formula  space group  system  method  net Bader charge on Al in the ground state [e]  Bader charge difference Δq of Al (defective minus pristine crystal) [e]
α-Al$_{2}$O$_{3}$  R$\bar{3}$c  N$_{\mathrm{O}}$-F$_{\mathrm{O}}$, charge 0, atom: Al with 4 O at 1.80 to 2.00 Å, 1 N at 1.88 Å and 1 F at 2.26 Å, 1.9 Å from the defect  DFT (r2SCAN)  2.49  -0.02